Al3Hf (I4/mmm), interstitial Hf, D022 structure; r2SCAN (remark: this method missed its lab check on diffusion in compounds; its lowest form is Hf on Al's site plus Al interstitial; a lower path may exist); E_TS for migration along [001], with the unreconstructed defect as the energy zero: 1.42 eV